cubic MgY3C (Pm-3m), +3% uniaxial strain along [110] | SevenNet-0 (machine-learned potential) | ΔE vs. the undeformed cell 4.727 meV atom⁻¹ | longitudinal stress in uniaxial tension (+) or compression (−) 2.071 GPa
NbRuSi (P-6m2), +3% biaxial strain in the (10-10) plane | PET-OMat-S (machine-learned potential) | ΔE vs. the undeformed cell 23.29 meV atom⁻¹ | average in-plane stress (tensile positive) 7.948 GPa
monoclinic W3SiGe5 (C2), +1.8% shear strain between [001] and [010] | r2SCAN+D3(BJ) | ΔE vs. the undeformed cell 1.683 meV atom⁻¹ | shearing stress (τ) 2.061 GPa
Ba3Sc2Cu2O5S2 (I4/mmm), -2.25% uniaxial strain along [001] | r²SCAN | ΔE vs. the undeformed cell 2.032 meV atom⁻¹ | longitudinal stress in uniaxial tension (+) or compression (−) -1.731 GPa
O1-NiO2 (P-3m1), -1.6% uniaxial strain along [1-100] | SevenNet-0+D3(BJ) (machine-learned potential) | ΔE vs. the undeformed cell 1.568 meV atom⁻¹ | longitudinal stress in uniaxial tension (+) or compression (−) -3.217 GPa
triclinic CaAlGa3O7 (P1), +1% uniaxial strain along [010] | r²SCAN | ΔE vs. the undeformed cell 0.272 meV atom⁻¹ | longitudinal stress in uniaxial tension (+) or compression (−) 0.722 GPa
ScAl2N3 (I-4m2), -2.25% uniaxial strain along [100], other dimensions held | PET-OMat-S (machine-learned potential) | ΔE vs. the undeformed cell 6.239 meV atom⁻¹ | longitudinal stress in uniaxial tension (+) or compression (−) -7.576 GPa
monoclinic Sc2InAlN4 (Pm), -1% uniaxial strain along [010] | MACE-MPA-0 (machine-learned potential) | ΔE vs. the undeformed cell 0.598 meV atom⁻¹ | longitudinal stress in uniaxial tension (+) or compression (−) -1.430 GPa
NaHS (I4/m), -1.2% biaxial strain in the (001) plane | PBEsol+D3 | ΔE vs. the undeformed cell 1.251 meV atom⁻¹ | average in-plane stress (tensile positive) -0.815 GPa
trigonal SrBi2S6 (P-31m), +1% uniaxial strain along [1-100] | r²SCAN | ΔE vs. the undeformed cell 0.274 meV atom⁻¹ | longitudinal stress in uniaxial tension (+) or compression (−) 0.303 GPa
rhombohedral MgHgZn2S4 (R3m), +1.2% biaxial strain in the (0001) plane | r²SCAN | ΔE vs. the undeformed cell 2.274 meV atom⁻¹ | average in-plane stress (tensile positive) 1.372 GPa
tetragonal ordered Hg0.8Zn0.2S (I-4m2), +0.5% uniaxial strain along [100] | Hartree-Fock | ΔE vs. the undeformed cell 0.133 meV atom⁻¹ | longitudinal stress in uniaxial tension (+) or compression (−) 0.324 GPa
trigonal CsNaSeF6 (P312), -1% biaxial strain in the (0001) plane | LDA | ΔE vs. the undeformed cell 0.469 meV atom⁻¹ | average in-plane stress (tensile positive) -0.400 GPa
Ba6Se3TeS2 (C2/m), -3% biaxial strain in the (001) plane, other dimensions held | GGA-PBEsol | ΔE vs. the undeformed cell 21.34 meV atom⁻¹ | average in-plane stress (tensile positive) -3.514 GPa
Pb4CdS3Se2 (I4mm), +0.75% biaxial strain in the (110) plane | GGA-PBEsol | ΔE vs. the undeformed cell 1.292 meV atom⁻¹ | average in-plane stress (tensile positive) 1.049 GPa
tetragonal FrRb2TaO4 (I-42m), +2% biaxial strain in the (001) plane, other dimensions held | PET-MAD-S 1.6 (machine-learned potential) | ΔE vs. the undeformed cell 4.726 meV atom⁻¹ | average in-plane stress (tensile positive) 1.514 GPa
zinc-blende CdSe (F-43m), +3% uniaxial strain along [110] | GGA-PBEsol | ΔE vs. the undeformed cell 3.360 meV atom⁻¹ | longitudinal stress in uniaxial tension (+) or compression (−) 1.281 GPa
tetragonal Sr2ScSbO6 (I4/m), +1.6% biaxial strain in the (110) plane, other dimensions held | r²SCAN | ΔE vs. the undeformed cell 7.902 meV atom⁻¹ | average in-plane stress (tensile positive) 5.818 GPa
monoclinic K2HOCl (P21/m), -1% uniaxial strain along [001] | GGA-PBEsol | ΔE vs. the undeformed cell 0.202 meV atom⁻¹ | longitudinal stress in uniaxial tension (+) or compression (−) -0.315 GPa
AlAs, +1.5% biaxial strain in the (001) plane, other dimensions held | GFN1-xTB (tight binding) | ΔE vs. the undeformed cell 4.174 meV atom⁻¹ | average in-plane stress (tensile positive) 1.990 GPa
InGaAs2 (Cm), +1.5% biaxial strain in the (001) plane | SG4 | ΔE vs. the undeformed cell 3.451 meV atom⁻¹ | average in-plane stress (tensile positive) 1.475 GPa
triclinic BaAl2SiSe6 (P1), +2.4% biaxial strain in the (010) plane, other dimensions held | MACE-MPA-0 (machine-learned potential) | ΔE vs. the undeformed cell 5.905 meV atom⁻¹ | average in-plane stress (tensile positive) 1.333 GPa
trigonal Mg2SiO4 (P-3m1), +3.6% uniaxial strain along [11-20] | vdW-DF2 | ΔE vs. the undeformed cell 4.607 meV atom⁻¹ | longitudinal stress in uniaxial tension (+) or compression (−) 3.740 GPa
monoclinic YScIn2N4 (C2/m), +2.4% biaxial strain in the (001) plane | MACE-MPA-0 (machine-learned potential) | ΔE vs. the undeformed cell 10.21 meV atom⁻¹ | average in-plane stress (tensile positive) 4.982 GPa
scheelite LaNbO4, +0.8% biaxial strain in the (001) plane | WC | ΔE vs. the undeformed cell 1.365 meV atom⁻¹ | average in-plane stress (tensile positive) 1.987 GPa
MgCd7SSe7 (P3m1), -1% biaxial strain in the (0001) plane | GGA-PBEsol | ΔE vs. the undeformed cell 1.440 meV atom⁻¹ | average in-plane stress (tensile positive) -0.846 GPa
trigonal Bi4Sb2S3 (P-3m1), +2.25% biaxial strain in the (0001) plane | PET-OMat-S+D3(BJ) (machine-learned potential) | ΔE vs. the undeformed cell 5.774 meV atom⁻¹ | average in-plane stress (tensile positive) 1.472 GPa
tetragonal Rb2CaCl2I2 (I4/mmm), +1% biaxial strain in the (001) plane | LDA | ΔE vs. the undeformed cell 1.270 meV atom⁻¹ | average in-plane stress (tensile positive) 0.567 GPa
monoclinic CdZn3Se3Te (Cm), +3% uniaxial strain along [001], other dimensions held | Stillinger-Weber (force field) | ΔE vs. the undeformed cell 7.693 meV atom⁻¹ | longitudinal stress in uniaxial tension (+) or compression (−) 3.181 GPa
monoclinic Bi2Se3 (P21/m), -4.5% biaxial strain in the (100) plane | GGA-PBEsol | ΔE vs. the undeformed cell 24.47 meV atom⁻¹ | average in-plane stress (tensile positive) -2.814 GPa
tetragonal SrCu2Te2 (I4/mmm), -2.4% uniaxial strain along [100] | rev-vdW-DF2 | ΔE vs. the undeformed cell 4.119 meV atom⁻¹ | longitudinal stress in uniaxial tension (+) or compression (−) -2.213 GPa
orthorhombic TeO2 (Fdd2), +2% uniaxial strain along [010] | r²SCAN | ΔE vs. the undeformed cell 2.156 meV atom⁻¹ | longitudinal stress in uniaxial tension (+) or compression (−) 2.287 GPa